r2SCAN+D3(BJ) predicts that C6H2F4 in P21/c, No. 14 (at 4 GPa) has a lowest optical phonon at the zone centre (negative if imaginary) of 58.19 cm⁻¹.